First-principles data

1. amorphous SiO2 with 4.1 OH per nm², band of the Si-O stretch of OH bonded to Si (mixed with the motion of the slab's own bonds; the lower in wavenumber of 2 such; 2 modes per cell) at the reacting site before the step O-H* + O-HfBr3* → (O)2HfBr2* + HBr (earlier: HfBr4 binds at O-H and loses Br as HBr), 1.5 nm² cell: DFT (PBEsol) (remark: not checked against measurements; one small patch, and a learned potential made the glass; rough, from few k-points) I_IR per cell (in-plane, x + y) 190 km/mol
2. β-Si3N4(0001) functionalized with OH at 6.0/nm² and NH at 6.0/nm², band of the antisymmetric C-H stretch of CH3 bonded to N (the higher in wavenumber of 2 such; 3 modes per cell) at the reacting site after the step O-H* + Hf(NMe2)4 → O-Hf(NMe2)3* + HNMe2, 1.5 nm² cell: r2SCAN+rVV10 (remark: not checked against measurements; the product may have lower forms) infrared band strength per cell for out-of-plane polarisation 1.2 km/mol